Computed values

## IrV3O9 (space group C2/c, monoclinic)
time-dependent r2SCAN results
main EELS peak energy (TDDFT): 18.6 eV